Zn2CuTeO6 (P21/c)
functional: DFT-r2SCAN
magnetic moment: 0.00 μB/atom

CeB2O4Br (P-1)
functional: r2SCAN+U
magnetic moment: 0.12 μB/atom